crystal, case, functional, remark, Zr 4d character of the excess-electron orbital in the rearranged anion [%], Zr 5s character of the excess-electron orbital in the rearranged anion [%], fraction of the rearranged anion's excess-electron orbital lying outside the occupied free-atom shells [%], root-mean-square radius of the orbital occupied by the excess electron in the rearranged anion [angstrom]
gaseous ZrEtCl2, name: dichloro(ethyl)zirconium, ωB97M-V//ωB97X-D3(BJ), a ground state's spin is unsure, 63, 33, 4, 2.0